DFT results

Compound	System	Functional	Remark	Result
SiO<sub>2</sub>(101) (α-cristobalite, OSiMe3: 2.4 nm⁻², OH: 2.4 nm⁻²)	C atom (in C6H10; bonded to 2 C, and to C of the surface) of reacted 3-hexyne (turned into C7H13 (with CH3 from the slab, on Si)), surface concentration Γ = 0.61 nm⁻²	HSE06 ΔSCF on r²SCAN+rVV10 geometries	not checked against measurements; one of several forms of this termination; other products may be lower	core-level C 1s binding-energy shift (relative to C bonded to 2 C in gaseous hexyne) -0.75 eV
bare Ru(0001) surface	C atom (bonded to H and 2 C, and to Ru of the surface; one of 3 alike) of intact adsorbed benzene, surface concentration Γ = 0.99 nm⁻²	r²SCAN ΔSCF on r²SCAN+rVV10 geometries	not checked against measurements	core-level C 1s binding-energy shift (relative to C bonded to H and 2 C in gaseous C6H6, after adding the adsorbate-free surface's work function) -1.03 eV; initial-state part of the C 1s shift (relative to C bonded to H and 2 C in gaseous C6H6, after adding the adsorbate-free surface's work function) 1.80 eV; final-state (screening) part of the C 1s shift (relative to C bonded to H and 2 C in gaseous C6H6, after adding the adsorbate-free surface's work function) -2.83 eV
hydroxylated monoclinic HfO2(-111), with 2.3 terminal OH and 2.3 bridging OH per nm²	C atom (bonded to 2 H, C and I) of intact adsorbed EtI, coverage 0.76 per nm²	r²SCAN ΔSCF on r²SCAN+rVV10 geometries	not checked against measurements	core-level C 1s binding-energy shift (relative to C bonded to 2 H, C and I in gaseous EtI) -0.83 eV; initial-state part of the C 1s shift (relative to C bonded to 2 H, C and I in gaseous EtI) 0.39 eV; final-state (screening) part of the C 1s shift (relative to C bonded to 2 H, C and I in gaseous EtI) -1.22 eV
bare (0001) surface of α-Al<sub>2</sub>O<sub>3</sub>	C atom (bonded to H, N and C; one of 2 alike) of intact adsorbed pyridine, surface concentration Γ = 0.73 nm⁻²	r²SCAN ΔSCF on r²SCAN+rVV10 geometries	not checked against measurements; less sure, as electrons probably drifted into a level that the hole pulls down	core-level C 1s binding-energy shift (relative to C bonded to H, N and C in gaseous pyridine) 0.57 eV; final-state (screening) part of the C 1s shift (relative to C bonded to H, N and C in gaseous pyridine) -1.06 eV